Calculated properties

- iridium(III) sulfide (Ir2S3) [Pbcn, no. 60], missing Ir atom: r²SCAN with HSE06 band edges (remark: further charges may be stable) transition level above valence band (-2/-3) 0.54 eV, transition level below conduction band (-2/-3) 1.24 eV
- Hg3TeS2 [Cc, no. 9], missing Te atom: r²SCAN+rVV10 with HSE06 band edges (remark: further charges may be stable) transition level above valence band (+2/+1) 0.11 eV, transition level below conduction band (+2/+1) 0.01 eV, transition level above valence band (+1/0) 0.12 eV, transition level below conduction band (+1/0) 0.00 eV